| compound | system | functional | remark | result |
|---|---|---|---|---|
| antipolar o-ZrO2 (001) film (Pbca, freestanding, 6 cation layers thick) | bare slab with 2 Y replacing Zr in the second cation layer and 1 oxygen vacancy per 53 Å² in-plane cell, indices in the 10.1 × 5.3 × 5.1 Å basis | one-shot HSE06 on r2SCAN+rVV10 orbitals and geometries | not checked against measurements; the k-mesh can miss a band edge | ionisation energy (face near the dopants) 8.55 eV; ionisation energy (far face) 7.46 eV; electron affinity (face near the dopants) 3.77 eV; electron affinity (far face) 2.68 eV; computed band gap (counting any surface states) 4.78 eV |
| •C≡Si_3 centre near the polar-face 4H-SiC/SiO2 interface | 0.8 Å into the 4H-SiC from interface 2, the C face, (000-1), of 4H-SiC against SiO2, total charge 0, reaction: C-F → bare C + F in a nearby bond | HSE06 | one path at one site in one model; the products have a lower arrangement; a lower spin state wasn't relaxed; not checked against measurements | reverse barrier 0.24 eV |
| amorphous oxide of Ga and Zn in the atomic ratio 1:2 | O atom (bonded to 1 Ga and 3 Zn; to 1 Ga and 2 Zn without the defect; 3.43 Å from the defect) at an O vacancy (charge 0; the missing O was bonded to 4 Zn; nearest metals Zn at 1.7 Å, Zn at 1.8 Å, Zn at 2.0 Å, Zn at 3.1 Å and Zn at 3.3 Å) | LAK on r2SCAN geometries | such values missed their lab check; a learned potential made the glass; the sign means little, as η is near 1 | quadrupole coupling C_Q of ¹⁷O -4.17 MHz |
| a rearranged form of bare C54-TiSi2(001), after adsorbing 23.0 O per nm² | 1.57 nm² cell | r2SCAN+rVV10 | a rebuilt layer, which a real surface needn't reach | mean Bader charge (added O bonded to 2 Si) -1.68 e; mean O-Si bond length (added O bonded to 2 Si) 1.618 Å |